Relaxed structures from a DFT study of the reaction O-H* + In(acac)3 → O-In(acac)2* + Hacac (first ligand exchange) on hydroxylated β-Ga2O3(010), with 5.8 terminal OH and 5.8 bridging OH per nm²

They can include metastable forms and reference structures, such as a clean host or a free molecule. Learned potentials proposed many of the starting structures, and made any amorphous part.

A slab (C15Ga48H53InO94), relaxed in r2SCAN+rVV10 with the first 64 atoms held:
211
Lattice="11.595 0 0 -2.9132 11.8541 0 0 0 30" pbc="T T F"
H 0.086 2.013 6
H 5.876 2.017 6.003
H 3.481 5.823 6.08
H 9.279 5.826 6.08
H 0.776 6.104 6.14
H 6.575 6.106 6.142
H 3.143 9.469 6.338
H 8.938 9.467 6.337
O 2.661 6.245 6.365
O 8.458 6.245 6.366
O -0.102 5.953 6.536
O 5.697 5.956 6.537
O 2.764 10.25 6.752
O 8.56 10.249 6.75
O -0.211 1.915 6.909
O 5.583 1.913 6.912
H -0.789 7.461 7.335
H 5.008 7.463 7.335
H 4.661 0.448 7.402
H 10.461 0.448 7.402
H -1.98 11.414 7.382
H 3.818 11.414 7.382
H 4.384 3.201 7.571
H 10.173 3.206 7.567
Ga 0.117 4.928 8.009
Ga 5.914 4.929 8.009
Ga 2.827 6.977 7.999
Ga 8.624 6.977 8
O 1.466 0.061 8.066
O 7.263 0.061 8.067
O -1.32 7.886 8.054
O 4.477 7.888 8.054
O 1.3 11.826 8.139
O 7.098 11.827 8.137
O 1.547 3.789 8.156
O 7.344 3.789 8.156
O 4.306 3.982 8.152
O 10.102 3.982 8.155
O 1.374 8.075 8.207
O 7.172 8.075 8.207
Ga 1.709 9.922 8.244
Ga 7.506 9.922 8.243
Ga 1.116 1.959 8.26
Ga 6.912 1.959 8.261
Ga 2.921 4.041 9.534
Ga 8.717 4.042 9.535
Ga 4.236 1.048 9.645
Ga 10.034 1.049 9.644
O 2.686 2.036 9.598
O 8.483 2.036 9.598
O 0.06 5.902 9.586
O 5.857 5.903 9.587
O 2.857 5.961 9.554
O 8.654 5.961 9.555
Ga -0.029 7.827 9.558
Ga 5.768 7.827 9.558
O 0.17 9.835 9.603
O 5.967 9.835 9.604
Ga -1.381 10.825 9.586
Ga 4.416 10.825 9.586
O 2.834 9.941 9.747
O 8.632 9.941 9.747
O 0.026 1.931 9.768
O 5.823 1.93 9.769
O -1.289 7.881 11.04
O 4.51 7.88 11.043
O 1.538 3.855 11.134
O 7.342 3.851 11.139
O 4.145 3.987 11.053
O 9.939 3.981 11.071
Ga -0.044 4.843 11.08
Ga 5.765 4.84 11.08
Ga 2.9 7.007 11.065
Ga 8.701 6.999 11.071
O 1.326 8.011 11.135
O 7.131 8.006 11.139
O 4.399 11.823 11.143
O 10.075 0.043 11.182
O 4.274 0.052 11.19
Ga 1.328 1.877 11.219
Ga 7.129 1.883 11.213
Ga 1.54 9.994 11.206
Ga 7.349 9.986 11.209
O -1.404 11.82 11.153
Ga 8.79 4.049 12.62
Ga 2.971 4.062 12.568
O 0.019 5.887 12.596
O 5.844 5.883 12.597
O 2.807 5.98 12.588
O 8.613 5.966 12.59
Ga -0.119 7.813 12.565
Ga 5.685 7.799 12.568
O 0.098 9.816 12.643
O 5.899 9.79 12.643
Ga 4.351 1.078 12.725
Ga 10.155 1.061 12.72
O 0.168 1.932 12.741
O 5.967 1.934 12.738
O 2.77 2.067 12.657
O 8.576 2.053 12.651
O 2.706 9.936 12.728
O 8.517 9.927 12.733
Ga -1.476 10.815 12.705
Ga 4.325 10.789 12.667
O 4.245 4.014 14.019
O -1.413 7.889 14.009
O 4.411 7.862 14.019
O 10.004 4.005 14.116
Ga 0.004 4.869 14.123
Ga 5.852 4.855 14.121
Ga 2.809 7.005 14.114
Ga 8.613 6.968 14.123
O 1.235 7.959 14.139
O 10.091 0.004 14.227
Ga 7.242 1.892 14.214
O 1.598 3.924 14.187
O 7.42 3.897 14.186
O 7.048 7.948 14.174
Ga 7.264 9.939 14.22
Ga 1.447 9.977 14.22
O 4.366 11.812 14.207
O 4.313 0.055 14.266
Ga 1.419 1.91 14.252
O -1.418 11.832 14.256
Ga 3.14 4.031 15.537
Ga 5.507 7.843 15.544
Ga -0.293 7.867 15.512
O 5.866 2.029 15.64
O 8.588 2.062 15.611
O 2.795 2.167 15.611
O 5.873 5.93 15.633
O 0.095 5.975 15.619
O 2.842 5.959 15.643
O 0.084 9.712 15.591
O 5.885 9.709 15.627
O 2.831 9.795 15.617
O 0.061 1.964 15.653
Ga 8.841 3.989 15.716
O 8.697 5.952 15.66
O 8.572 9.891 15.731
Ga 4.408 10.767 15.709
Ga 10.065 1.014 15.77
Ga 4.262 1.098 15.789
Ga -1.372 10.802 15.791
H -0.115 2.802 16.144
H -0.352 5.488 16.35
H 9.209 6.479 16.331
H 6.174 2.549 16.409
H 5.401 5.479 16.373
H 3.363 6.404 16.359
H 8.046 10.321 16.445
H 2.447 9.58 16.5
O 10.405 4.003 16.846
H 7.307 0.894 17.021
O 4.176 4.272 17.042
O -1.326 7.605 17.036
O 4.509 7.574 17.064
O 7.489 3.839 17.232
O 4.358 11.802 17.242
O 10.323 0.02 17.272
O 4.264 0.19 17.358
H 1.55 7.132 17.413
H -1.706 8.411 17.4
O -1.245 11.479 17.463
H 4.357 3.495 17.577
H 0.42 11.832 17.619
H 0.884 0.142 17.688
H 4.351 8.324 17.657
H 10.22 3.778 17.762
H 7.616 6.528 17.844
H 6.598 11.759 17.781
H 6.845 9.087 17.987
O 2.109 9.511 18.18
C 7.324 4.483 18.329
H 9.093 5.71 18.302
C 8.03 5.79 18.534
C 1.481 7.26 18.493
O 5.971 1.879 18.63
In 2.882 11.478 18.842
H 0.644 6.679 18.874
H 2.419 6.866 18.899
C 1.389 8.706 18.862
C 6.71 9.032 19.072
O 4.496 9.842 19.067
H 6.329 8.034 19.29
C 6.484 4.053 19.36
C 5.819 2.822 19.469
C 5.68 10.047 19.476
H 7.913 6.149 19.554
H 7.672 9.189 19.559
C 0.56 9.095 19.919
O 1.173 11.389 20.14
H 3.907 2.296 20.223
H 6.328 4.755 20.168
H -0.075 8.332 20.347
C 6.073 11.137 20.269
C 0.439 10.391 20.433
H 7.12 11.221 20.525
O 6.837 0.207 20.645
C 4.874 2.618 20.617
C 8.096 0.2 20.833
H -1.368 11.361 20.931
H 5.237 1.803 21.244
H 4.747 3.522 21.211
H 8.364 2.24 21.35
C -0.657 10.687 21.417
H -1.182 9.792 21.743
C 8.609 1.26 21.767
H 9.682 1.192 21.933
H -0.247 11.216 22.278
H 8.085 1.18 22.721

A slab (C15Ga48H53InO94), relaxed in r2SCAN+rVV10 with the first 64 atoms held:
211
Lattice="11.595 0 0 -2.9132 11.8541 0 0 0 30" pbc="T T F"
H 0.086 2.013 6
H 5.876 2.017 6.003
H 3.481 5.823 6.08
H 9.279 5.826 6.08
H 0.776 6.104 6.14
H 6.575 6.106 6.142
H 3.143 9.469 6.338
H 8.938 9.467 6.337
O 2.661 6.245 6.365
O 8.458 6.245 6.366
O -0.102 5.953 6.536
O 5.697 5.956 6.537
O 2.764 10.25 6.752
O 8.56 10.249 6.75
O -0.211 1.915 6.909
O 5.583 1.913 6.912
H -0.789 7.461 7.335
H 5.008 7.463 7.335
H 4.661 0.448 7.402
H 10.461 0.448 7.402
H -1.98 11.414 7.382
H 3.818 11.414 7.382
H 4.384 3.201 7.571
H 10.173 3.206 7.567
Ga 0.117 4.928 8.009
Ga 5.914 4.929 8.009
Ga 2.827 6.977 7.999
Ga 8.624 6.977 8
O 1.466 0.061 8.066
O 7.263 0.061 8.067
O -1.32 7.886 8.054
O 4.477 7.888 8.054
O 1.3 11.826 8.139
O 7.098 11.827 8.137
O 1.547 3.789 8.156
O 7.344 3.789 8.156
O 4.306 3.982 8.152
O 10.102 3.982 8.155
O 1.374 8.075 8.207
O 7.172 8.075 8.207
Ga 1.709 9.922 8.244
Ga 7.506 9.922 8.243
Ga 1.116 1.959 8.26
Ga 6.912 1.959 8.261
Ga 2.921 4.041 9.534
Ga 8.717 4.042 9.535
Ga 4.236 1.048 9.645
Ga 10.034 1.049 9.644
O 2.686 2.036 9.598
O 8.483 2.036 9.598
O 0.06 5.902 9.586
O 5.857 5.903 9.587
O 2.857 5.961 9.554
O 8.654 5.961 9.555
Ga -0.029 7.827 9.558
Ga 5.768 7.827 9.558
O 0.17 9.835 9.603
O 5.967 9.835 9.604
Ga -1.381 10.825 9.586
Ga 4.416 10.825 9.586
O 2.834 9.941 9.747
O 8.632 9.941 9.747
O 0.026 1.931 9.768
O 5.823 1.93 9.769
O -1.289 7.881 11.041
O 4.51 7.88 11.043
O 1.538 3.855 11.135
O 7.342 3.851 11.14
O 4.145 3.987 11.053
O 9.939 3.981 11.071
Ga -0.044 4.843 11.08
Ga 5.765 4.84 11.08
Ga 2.899 7.008 11.065
Ga 8.701 6.999 11.072
O 1.326 8.012 11.135
O 7.13 8.006 11.139
O 4.399 11.823 11.143
O 10.074 0.043 11.182
O 4.274 0.053 11.191
Ga 1.328 1.877 11.219
Ga 7.129 1.884 11.213
Ga 1.54 9.994 11.206
Ga 7.348 9.986 11.208
O -1.405 11.82 11.153
Ga 8.79 4.049 12.621
Ga 2.971 4.062 12.567
O 0.018 5.888 12.596
O 5.844 5.883 12.598
O 2.807 5.979 12.587
O 8.613 5.966 12.591
Ga -0.12 7.813 12.566
Ga 5.685 7.798 12.567
O 0.097 9.816 12.643
O 5.899 9.79 12.643
Ga 4.35 1.078 12.726
Ga 10.154 1.062 12.72
O 0.167 1.933 12.741
O 5.967 1.935 12.738
O 2.769 2.067 12.657
O 8.575 2.053 12.653
O 2.706 9.937 12.728
O 8.517 9.926 12.733
Ga -1.477 10.814 12.704
Ga 4.325 10.789 12.667
O 4.244 4.014 14.019
O -1.413 7.889 14.011
O 4.411 7.862 14.018
O 10.003 4.005 14.117
Ga 0.003 4.869 14.123
Ga 5.851 4.854 14.122
Ga 2.808 7.005 14.112
Ga 8.613 6.968 14.124
O 1.235 7.96 14.138
O 10.089 0.003 14.227
Ga 7.241 1.893 14.215
O 1.597 3.924 14.186
O 7.42 3.897 14.188
O 7.047 7.947 14.175
Ga 7.263 9.939 14.22
Ga 1.446 9.978 14.219
O 4.365 11.812 14.207
O 4.312 0.056 14.268
Ga 1.418 1.91 14.251
O -1.419 11.833 14.255
Ga 3.138 4.032 15.536
Ga 5.506 7.842 15.542
Ga -0.29 7.867 15.513
O 5.864 2.031 15.64
O 8.586 2.061 15.615
O 2.793 2.167 15.611
O 5.872 5.929 15.635
O 0.095 5.975 15.619
O 2.84 5.959 15.64
O 0.084 9.713 15.587
O 5.883 9.708 15.626
O 2.828 9.798 15.62
O 0.06 1.964 15.652
Ga 8.841 3.99 15.717
O 8.699 5.954 15.663
O 8.57 9.89 15.73
Ga 4.407 10.767 15.707
Ga 10.064 1.013 15.77
Ga 4.259 1.099 15.792
Ga -1.373 10.8 15.787
H -0.116 2.801 16.143
H 9.214 6.479 16.332
H 6.175 2.54 16.414
H -0.351 5.488 16.35
H 5.395 5.478 16.372
H 3.358 6.405 16.357
H 8.046 10.323 16.443
H 2.438 9.585 16.502
O 10.406 4.002 16.846
H 7.33 0.897 17.014
O 4.169 4.276 17.045
O -1.314 7.608 17.043
O 4.502 7.577 17.06
O 7.492 3.843 17.234
O 4.364 11.806 17.238
O 10.329 0.016 17.269
O 4.257 0.202 17.368
H 1.549 7.146 17.426
H -1.693 8.415 17.405
O -1.238 11.468 17.462
H 4.364 3.495 17.568
H 4.343 8.33 17.648
H 0.414 11.824 17.618
H 0.896 0.138 17.691
H 10.22 3.775 17.761
H 7.632 6.532 17.848
H 6.609 11.751 17.786
H 6.856 9.077 17.991
O 2.073 9.532 18.17
C 7.327 4.488 18.33
H 9.103 5.706 18.309
C 8.04 5.79 18.538
C 1.535 7.256 18.509
O 5.962 1.894 18.616
In 2.887 11.496 18.835
H 0.721 6.666 18.924
H 2.493 6.858 18.863
C 1.455 8.695 18.908
C 6.667 8.982 19.065
O 4.469 9.837 19.071
H 6.24 7.992 19.221
C 6.482 4.061 19.358
C 5.812 2.832 19.46
C 5.663 10.023 19.465
H 7.922 6.15 19.557
H 7.612 9.082 19.598
C 0.745 9.043 20.064
H 3.9 2.297 20.206
H 6.327 4.762 20.168
C 6.093 11.118 20.23
O 1.25 11.368 20.21
H 7.145 11.181 20.47
O 6.889 0.255 20.608
C 4.864 2.625 20.604
H 0.203 8.25 20.56
C 0.633 10.327 20.605
C 8.148 0.218 20.783
H 5.228 1.812 21.234
H 4.729 3.527 21.197
H 8.469 2.262 21.255
H -1.063 11.265 21.454
C 8.7 1.285 21.686
H 9.774 1.196 21.835
C -0.296 10.553 21.764
H -0.769 9.636 22.108
H 0.256 11.017 22.584
H 8.192 1.235 22.651

A slab (C15Ga48H53InO94), relaxed in r2SCAN+rVV10 with the first 64 atoms held:
211
Lattice="11.595 0 0 -2.9132 11.8541 0 0 0 30" pbc="T T F"
H 0.086 2.013 6
H 5.876 2.017 6.003
H 3.481 5.823 6.08
H 9.279 5.826 6.08
H 0.776 6.104 6.14
H 6.575 6.106 6.142
H 3.143 9.469 6.338
H 8.938 9.467 6.337
O 2.661 6.245 6.365
O 8.458 6.245 6.366
O -0.102 5.953 6.536
O 5.697 5.956 6.537
O 2.764 10.25 6.752
O 8.56 10.249 6.75
O -0.211 1.915 6.909
O 5.583 1.913 6.912
H -0.789 7.461 7.335
H 5.008 7.463 7.335
H 4.661 0.448 7.402
H 10.461 0.448 7.402
H -1.98 11.414 7.382
H 3.818 11.414 7.382
H 4.384 3.201 7.571
H 10.173 3.206 7.567
Ga 0.117 4.928 8.009
Ga 5.914 4.929 8.009
Ga 2.827 6.977 7.999
Ga 8.624 6.977 8
O 1.466 0.061 8.066
O 7.263 0.061 8.067
O -1.32 7.886 8.054
O 4.477 7.888 8.054
O 1.3 11.826 8.139
O 7.098 11.827 8.137
O 1.547 3.789 8.156
O 7.344 3.789 8.156
O 4.306 3.982 8.152
O 10.102 3.982 8.155
O 1.374 8.075 8.207
O 7.172 8.075 8.207
Ga 1.709 9.922 8.244
Ga 7.506 9.922 8.243
Ga 1.116 1.959 8.26
Ga 6.912 1.959 8.261
Ga 2.921 4.041 9.534
Ga 8.717 4.042 9.535
Ga 4.236 1.048 9.645
Ga 10.034 1.049 9.644
O 2.686 2.036 9.598
O 8.483 2.036 9.598
O 0.06 5.902 9.586
O 5.857 5.903 9.587
O 2.857 5.961 9.554
O 8.654 5.961 9.555
Ga -0.029 7.827 9.558
Ga 5.768 7.827 9.558
O 0.17 9.835 9.603
O 5.967 9.835 9.604
Ga -1.381 10.825 9.586
Ga 4.416 10.825 9.586
O 2.834 9.941 9.747
O 8.632 9.941 9.747
O 0.026 1.931 9.768
O 5.823 1.93 9.769
O -1.288 7.883 11.039
O 4.511 7.876 11.045
O 7.343 3.849 11.138
O 1.54 3.859 11.137
O 4.146 3.992 11.055
O 9.941 3.979 11.07
Ga -0.045 4.845 11.081
Ga 5.769 4.842 11.082
Ga 2.9 7.006 11.067
Ga 8.702 7 11.069
O 1.327 8.013 11.137
O 7.13 8.003 11.139
O -1.404 11.825 11.148
O 4.398 11.822 11.143
O 10.077 0.042 11.183
O 4.271 0.052 11.19
Ga 1.327 1.881 11.216
Ga 7.128 1.883 11.214
Ga 1.543 9.993 11.209
Ga 7.345 9.984 11.208
Ga 8.794 4.043 12.621
Ga 2.974 4.071 12.568
O 0.019 5.891 12.599
O 5.845 5.877 12.606
O 2.802 5.986 12.595
O 8.616 5.959 12.581
Ga -0.12 7.817 12.564
Ga 5.685 7.794 12.571
O 0.097 9.818 12.648
O 5.901 9.787 12.639
Ga 4.35 1.079 12.723
Ga 10.155 1.059 12.721
O 0.162 1.945 12.736
O 5.965 1.936 12.739
O 8.577 2.05 12.653
O 2.769 2.074 12.659
O 2.705 9.935 12.731
O 8.517 9.925 12.732
Ga -1.477 10.814 12.692
Ga 4.326 10.786 12.667
O 4.236 4.013 14.025
O -1.423 7.892 13.997
O 4.413 7.861 14.022
O 10.01 3.997 14.118
Ga 5.852 4.842 14.13
Ga 0 4.879 14.129
Ga 2.805 7.016 14.121
Ga 8.61 6.956 14.114
O 1.226 7.969 14.148
O 10.099 0.001 14.228
Ga 1.416 1.927 14.236
Ga 7.245 1.887 14.217
O 1.595 3.929 14.198
O 7.427 3.891 14.184
O 7.053 7.946 14.175
Ga 7.271 9.933 14.221
Ga 1.449 9.978 14.23
O -1.425 11.85 14.228
O 4.368 11.812 14.202
O 4.308 0.057 14.264
Ga 3.136 4.034 15.545
Ga 5.51 7.845 15.549
Ga -0.319 7.877 15.509
O 8.596 2.045 15.623
O 5.851 2.093 15.616
O 2.789 2.155 15.63
O 5.864 5.925 15.636
O 8.688 5.936 15.645
O 0.085 5.99 15.626
O 2.836 5.967 15.648
O 0.068 9.723 15.612
O 5.892 9.711 15.607
O 2.837 9.788 15.617
O 0.067 1.989 15.672
Ga 8.835 3.982 15.718
Ga 4.416 10.771 15.712
Ga 10.08 0.999 15.78
Ga 4.29 1.105 15.783
O 8.592 9.894 15.764
Ga -1.373 10.838 15.769
H -0.157 2.845 16.12
H 9.211 6.472 16.309
H 6.211 2.488 16.436
H -0.366 5.495 16.35
H 5.384 5.482 16.375
H 3.355 6.407 16.367
H 8.034 10.382 16.43
H 2.46 9.602 16.509
O 10.409 4.011 16.84
O -1.424 7.633 16.991
H 1.555 0.899 17.055
H 7.49 0.885 17.061
O 4.14 4.287 17.065
O 4.524 7.59 17.076
H -1.993 8.397 17.138
O 7.506 3.836 17.244
O 4.273 11.827 17.196
O 7.356 11.791 17.244
O 4.297 0.18 17.339
O -1.316 11.819 17.312
H 1.537 7.21 17.365
H 4.394 3.5 17.555
H 0.46 11.816 17.589
H 11.129 0.13 17.651
H 4.388 8.345 17.668
H 10.226 3.789 17.757
H 7.583 6.548 17.831
H 6.847 9.223 17.99
O 2.166 9.539 18.215
C 7.323 4.501 18.326
H 9.077 5.75 18.276
C 1.366 7.339 18.434
C 8.016 5.817 18.517
O 5.963 1.909 18.642
H 0.468 6.8 18.73
C 1.314 8.789 18.799
H 2.243 6.899 18.922
In 2.919 11.515 18.867
C 6.788 9.191 19.081
O 4.557 9.932 19.064
C 6.475 4.086 19.356
H 6.486 8.18 19.36
C 5.81 2.856 19.476
H 7.904 6.179 19.536
H 7.765 9.419 19.507
C 5.721 10.151 19.518
C 0.385 9.23 19.746
H -0.35 8.511 20.079
O 1.136 11.467 20.085
H 3.901 2.335 20.238
H 6.311 4.8 20.151
C 0.301 10.526 20.271
C 6.048 11.184 20.411
H -1.514 11.564 20.545
C 4.868 2.662 20.627
O 6.781 0.214 20.716
H 7.081 11.28 20.714
C 8.032 0.202 20.973
C -0.88 10.889 21.127
H 4.742 3.571 21.212
H 5.233 1.851 21.26
H -1.467 10.021 21.421
H 8.244 2.216 21.611
C 8.477 1.217 21.988
H -0.544 11.434 22.01
H 9.54 1.151 22.21
H 7.904 1.081 22.907

A slab (C15Ga48H53InO94), relaxed in r2SCAN+rVV10 with the first 64 atoms held:
211
Lattice="11.595 0 0 -2.9132 11.8541 0 0 0 30" pbc="T T F"
H 0.086 2.013 6
H 5.876 2.017 6.003
H 3.481 5.823 6.08
H 9.279 5.826 6.08
H 0.776 6.104 6.14
H 6.575 6.106 6.142
H 3.143 9.469 6.338
H 8.938 9.467 6.337
O 2.661 6.245 6.366
O 8.458 6.245 6.366
O -0.102 5.953 6.536
O 5.697 5.956 6.538
O 2.764 10.25 6.752
O 8.56 10.249 6.75
O -0.211 1.915 6.909
O 5.583 1.913 6.912
H -0.789 7.461 7.334
H 5.008 7.463 7.335
H 4.661 0.448 7.402
H 10.461 0.448 7.402
H -1.98 11.414 7.382
H 3.818 11.414 7.382
H 4.384 3.201 7.571
H 10.173 3.206 7.567
Ga 0.117 4.928 8.009
Ga 5.914 4.929 8.009
Ga 2.827 6.977 7.999
Ga 8.624 6.977 8
O 1.466 0.061 8.066
O 7.262 0.062 8.067
O -1.32 7.886 8.054
O 4.476 7.888 8.054
O 1.3 11.826 8.138
O 7.098 11.827 8.137
O 1.547 3.789 8.156
O 7.344 3.789 8.156
O 4.306 3.982 8.152
O 10.102 3.982 8.155
O 1.374 8.075 8.206
O 7.172 8.075 8.206
Ga 1.709 9.922 8.244
Ga 7.506 9.922 8.244
Ga 1.116 1.959 8.26
Ga 6.912 1.959 8.261
Ga 2.921 4.041 9.534
Ga 8.717 4.042 9.535
Ga 4.236 1.048 9.644
Ga 10.034 1.049 9.644
O 2.686 2.036 9.598
O 8.483 2.036 9.598
O 0.06 5.902 9.586
O 5.857 5.903 9.587
O 2.857 5.961 9.554
O 8.654 5.961 9.554
Ga -0.03 7.827 9.558
Ga 5.768 7.827 9.558
O 0.17 9.834 9.603
O 5.967 9.835 9.604
Ga -1.381 10.825 9.586
Ga 4.416 10.825 9.586
O 2.834 9.941 9.747
O 8.632 9.941 9.747
O 0.026 1.931 9.768
O 5.823 1.93 9.769
O -1.29 7.883 11.04
O 4.506 7.87 11.039
O 1.546 3.853 11.134
O 7.335 3.857 11.135
O 4.152 3.991 11.06
O 9.946 3.985 11.05
Ga -0.031 4.838 11.073
Ga 5.761 4.86 11.099
Ga 2.896 6.995 11.072
Ga 8.699 7.007 11.068
O 1.333 8.011 11.139
O 7.125 8.006 11.135
O -1.401 11.817 11.149
O 4.277 0.045 11.188
O 10.068 0.051 11.187
Ga 1.335 1.876 11.214
Ga 7.117 1.877 11.218
Ga 1.552 9.99 11.212
Ga 7.339 9.993 11.205
O 4.393 11.82 11.152
O 2.777 2.058 12.638
Ga 2.996 4.036 12.588
Ga 8.773 4.058 12.56
O 0.049 5.903 12.578
O 5.835 5.892 12.632
O 2.818 5.955 12.591
O 8.607 5.969 12.587
Ga -0.122 7.818 12.566
Ga 5.677 7.812 12.557
O 0.094 9.798 12.645
O 5.894 9.799 12.631
Ga 4.344 1.05 12.742
Ga 10.146 1.081 12.719
O 0.169 1.931 12.731
O 5.952 1.934 12.743
O 8.565 2.075 12.655
O 2.71 9.936 12.745
O 8.506 9.933 12.728
Ga -1.477 10.8 12.69
Ga 4.323 10.803 12.697
O 10.079 4.016 14.003
O -1.418 7.852 14.013
O 4.383 7.876 14.001
O 4.274 3.99 14.064
Ga 0.078 4.896 14.102
Ga 2.806 6.967 14.12
Ga 8.593 6.959 14.133
O 10.079 0.047 14.238
Ga 1.411 1.878 14.234
Ga 7.201 1.907 14.227
O 1.618 3.896 14.185
O 7.417 3.925 14.186
Ga 5.843 4.891 14.185
O 1.247 7.955 14.164
O 7.055 7.975 14.155
Ga 1.442 9.959 14.232
Ga 7.26 9.983 14.213
O -1.448 11.81 14.232
O 4.386 11.834 14.228
O 4.287 0.021 14.265
O 2.795 2.085 15.536
Ga 8.986 3.996 15.512
Ga -0.316 7.854 15.534
Ga 5.524 7.913 15.487
O 8.578 2.161 15.621
Ga 3.156 3.953 15.582
O 2.82 5.883 15.625
O 0.088 5.968 15.627
O 0.046 9.694 15.601
O 5.851 9.752 15.562
O 0.04 1.944 15.662
O 5.894 1.958 15.705
O 8.633 5.888 15.671
O 5.854 6.04 15.659
O 8.547 9.912 15.745
Ga 4.248 1.045 15.84
Ga 10.011 1.03 15.805
O 2.762 9.89 15.761
Ga -1.39 10.823 15.79
Ga 4.399 10.845 15.789
H -0.058 2.761 16.189
H 3.291 6.35 16.348
H 9.175 6.415 16.343
H -0.357 5.477 16.358
H 6.44 1.66 16.459
H 2.217 10.299 16.483
H 7.997 10.322 16.455
H 5.775 5.74 16.6
H 3.527 8.469 16.695
O 10.34 4.038 16.847
O 4.238 7.823 16.872
O -1.458 7.556 16.981
O 4.025 3.861 17.163
H -2.002 8.321 17.198
O 10.182 0.001 17.28
O 1.56 11.824 17.281
O 4.425 11.836 17.306
O -1.217 11.583 17.414
H 6.422 3.652 17.488
H 0.98 0.345 17.603
H 0.684 11.697 17.686
H 6.395 11.711 17.681
H 10.065 3.904 17.757
H 3.759 4.536 17.81
H 7.883 4.612 17.831
H 3.608 11.685 17.805
C 7.051 4.061 18.284
O 5.725 5.994 18.346
H 1.417 3.807 18.544
O 2.328 8.517 18.543
H -0.139 9.635 18.512
H 8.605 10.056 18.607
O 6.254 8.663 18.729
O 3.036 5.876 18.843
H 7.439 3.25 18.898
C 6.23 5.06 19.048
In 4.338 7.655 19.036
C 1.27 8.164 19.147
C 1.833 5.762 19.269
H 8.76 8.416 19.262
C 0.281 9.247 19.442
C 1.363 4.354 19.49
C 0.98 6.835 19.512
C 8.362 9.414 19.459
C 6.874 9.329 19.621
H 0.346 4.31 19.878
H 0.008 6.63 19.94
H 0.811 10.073 19.921
H -0.531 8.902 20.077
H 2.043 3.844 20.176
O 4.013 9.406 20.296
H 8.85 9.836 20.336
C 6.09 4.909 20.431
C 6.277 9.986 20.703
H 6.57 4.048 20.875
O 4.79 6.833 20.979
C 4.901 10.025 20.957
C 5.401 5.767 21.299
H 6.927 10.536 21.369
H 3.661 11.587 21.688
C 4.382 10.871 22.087
H 5.171 11.404 22.613
C 5.375 5.442 22.767
H 3.841 10.231 22.787
H 5.912 4.527 23.008
H 4.336 5.353 23.091
H 5.809 6.277 23.321
